First-principles data

Task: estimate the ωB97X-D3(BJ) result for the reaction of ZrF4 with Si2Cl6 to form Zr(SiCl3)F3 and SiCl3F in the gas phase.
Answer: length of the reacting Zr–F bond in the first reactant 1.90 Å, Zr–F Mayer bond order in the first reactant (reacting bond) 0.92, Zr Hirshfeld charge (first reactant) 1.06 e, r_Si–Si (reacting bond, reactant 2) 2.31 Å, MBO of the reacting Si–Si bond in reactant 2 0.90 and reaction-site Si charge in the second reactant from Hirshfeld population analysis 0.24 e